DFT results

1. bare amorphous InGaZnO₄ substrate, C atom (in C2H5; bonded to 3 H and C) of reacted AlEt3 (split into C4H10Al (on O) and C2H5 (on Ga)), adsorbate coverage of 0.86 per nm²: HSE06 ΔSCF on r2SCAN+rVV10 geometries (remark: its lab check passed, but had no case like this; one small patch, and a learned potential made the glass; other products may be lower) binding energy Eb of the carbon 1s level with respect to the vacuum level of the surface without adsorbates (calibrated to one measured line) 290.67 eV